## Rh3In (P63/mmc)
DFT-r2SCAN results
shortest Rh–Rh distance: 2.72 Å
closest Rh–In contact distance: 2.78 Å

## Y5Zr3 (Cmmm)
DFT-r2SCAN results
calculated bandgap: 0.00 eV

## GaSb3Se6 (Cmc21)
r2SCAN+rVV10 results
average Bader charge of Ga: 1.07 e
average Bader charge of Sb: 1.03 e
average Bader charge of Se: -0.69 e

## MnCu4Ga (Cmmm)
DFT-r2SCAN results
density of states at the Fermi level: 0.28 per eV per atom

## K3LiIrO4 (C2/c)
DFT-r2SCAN results
volume per atom: 16.3 A^3/atom

## CaNiRu (Imma)
DFT-HSE06 results
calculated bandgap: 0.00 eV

## Zr5Pb3 (P63/mcm)
DFT-r2SCAN results
R(450 nm): 43 %
R(550 nm): 52 %
R(633 nm): 53 %
R(650 nm): 54 %

## La5Pd2Au2 (Cmce)
DFT-r2SCAN results
worst-axis ρ0λ: 34.5 ×10⁻¹⁶ Ω m²